Task: estimate the r2SCAN result for the 180° domain wall on (100) in polar orthorhombic (Pca21) Hf$_{0.5}$Zr$_{0.5}$O$_2$ (with the tetragonal pattern kept and the polar layers in register, cations ordered in planes that alternate along c, at -1% biaxial strain across the polar axis) (remark: not checked against measurements).
Answer: domain wall formation energy per unit area 248.6 mJ/m², wall-migration barrier for the entire wall advancing one step, each O staying in its own cation tetrahedron 94.7 mJ/m² and polarization discontinuity across the wall, O retained in its cation tetrahedron 110.7 μC/cm2

Q: What does r²SCAN+rVV10 give for a 3-layer stack of BN in Ab Ca Ac stacking (anion positions in capital letters, lowest atomic plane first) (remark: not checked against measurements)?
A: The proportion of the conduction-band-edge state localised in layer 2 from the bottom is 49 % and the proportion of the conduction-band-edge state localised in layer 3 from the bottom is 22 %.

Task: estimate the HSE06 ΔSCF on r²SCAN+rVV10 geometries result for a surface O atom (bonded to 4 Hf; 2.8 Å below the adsorbate-free surface's top heavy atom) beside reacted acetic acid (split into C2H3O (on Hf and O) and OH (on Hf)) on bare m-HfO$_2$(001) surface (surface coverage 0.95 nm⁻²) (remark: its lab check passed, but had no case like this; the surface is metastable, as it has a lower form; other products may be lower).
Answer: E$_B$(O 1s) (adsorbate-free surface E$_{vac}$ = 0, calibrated to one experimental line) 536.32 eV and O 1s binding energy shift relative to the substrate peak 0.27 eV

Task: estimate the r²SCAN+rVV10 result for Ca-substituted wurtzite ZnO (8.33% cation-site substitution) ((0001) film, +1% epitaxial strain, one Zn$_{44}$Ca$_4$O$_{48}$ SQS supercell) (remark: not checked against measurements).
Answer: kt² 16.1 %

Q: What does optB88-vdW//rev-vdW-DF2 give for dissociation of adsorbed CO into C* and O* on Pt(111) (remark: the same calculation in rev-vdW-DF2 missed its lab check)?
A: The activation energy from the adsorbed reactant is 3.63 eV and the E$_{TS}$ − E(gas-phase reactant) is 1.81 eV.

Task: estimate the RPBE-D3//r²SCAN+rVV10 result for the N$_2$/wurtzite ZnO(10$\bar{1}$0) adsorption system, fluorinated surface with 11.9 fluorine atoms/nm² (0.75 intact molecules per nm²) (remark: not checked against measurements; the surface is metastable, as it has a lower form).
Answer: adsorption energy (negative if bound) -0.11 eV

Task: estimate the PBEsol ΔSCF on r²SCAN geometries result for zirconium replacing gallium (ZrGa) in ZnGaInO$_4$ (space group P2/m, no. 10) (Ga and Zn ordered in rows, charge +1, atom: O with 1 Ga at 1.89 Å, 2 Zn at 2.03 to 2.04 Å and 1 Zr at 2.21 Å, 2.2 Å from the defect) (remark: such values missed their lab check).
Answer: O 1s XPS chemical shift vs. the equivalent site in the defect-free crystal 0.67 eV and O 1s BE shift referenced to the mean over O sites in the pristine host 0.77 eV

Task: estimate the r²SCAN+rVV10 result for a freestanding Hf$_{0.5}$Zr$_{0.5}$O$_2$ membrane with (112) faces and 8 cation layers, derived from the tetragonal P42/nmc polymorph (orientation referred to a 3.6 Å × 3.6 Å × 5.2 Å cell, cation planes alternately Hf and Zr, 3 surface O per 37 Å² on each face replaced with 2 F apiece) (remark: not checked against measurements; the film left that phase as it relaxed, and what it became depends on the search).
Answer: cation interlayer relaxation Δd_1,2 vs. bulk (counted from the surface inward, top and bottom averaged) -5.0 %, cation interlayer relaxation Δd_2,3 vs. bulk (counted from the surface inward, top and bottom averaged) 10.2 %, cation interlayer relaxation Δd_3,4 vs. bulk (counted from the surface inward, top and bottom averaged) -2.6 % and cation interlayer relaxation Δd_4,5 vs. bulk (counted from the surface inward, top and bottom averaged) 5.9 %